Simulation summary

crystal  case  functional  remark  energy relative to AbA BcB stacking under an applied field of 2 V/nm [meV per unit cell]
bilayer van der Waals heterostructure of MoSe₂ on WSe₂ with parallel alignment and AbA CaC stacking order  atomic planes lettered upward, capitals mark anions, mismatch taken up by strain, field D/ε0 applied normal to the layers, positive when directed upward, atomic coordinates frozen  LDA  not checked against measurements  0.36
R-stacked bilayer WS₂ halfway between the AbA BcB and AbA CaC stackings  stacking listed bottom to top, anions in uppercase, under an out-of-plane electric field D/ε0, positive pointing up, fixed atomic positions  r²SCAN+rVV10  not checked against measurements  13.27